Q: What does r2SCAN give for Pb2O3 (Pnma, orthorhombic)?
A: The formation energy is -1.05 eV/atom.
Measurements on Pb2O3 (P21/c) find a formation enthalpy of -491.7 kJ/mol (298 K).

Task: estimate the r2SCAN+D3(BJ) result for TiAl2Cl8 (C2/c, monoclinic).
Answer: lattice constant a 17.04 Å, lattice constant b 7.504 Å and lattice constant c 11.76 Å

Task: estimate the HSE06 result for Sc at the Ta position (Sc_Ta) in HfTaVSi6 (P2, monoclinic) (1 in 4).
Answer: substitution energy 0.88 eV

Task: estimate the r2SCAN result for Cl at the Se position (Cl_Se) in Sr2Mn2OSe2F2 (I4/mmm, tetragonal) (1 in 8).
Answer: lattice constant a 4.117 Å, lattice constant c 18.89 Å, mean distance from the doped site to its 4 nearest neighbours 3.057 Å and change in volume per atom -0.993 %